DFT results

DFT-r2SCAN run on Pt3Si/amorphous HfSiO4 (remark: a learned potential made the glass) finished: work function of the parted electrode = 5.15 eV, unrelaxed work of separation = 0.697 J/m²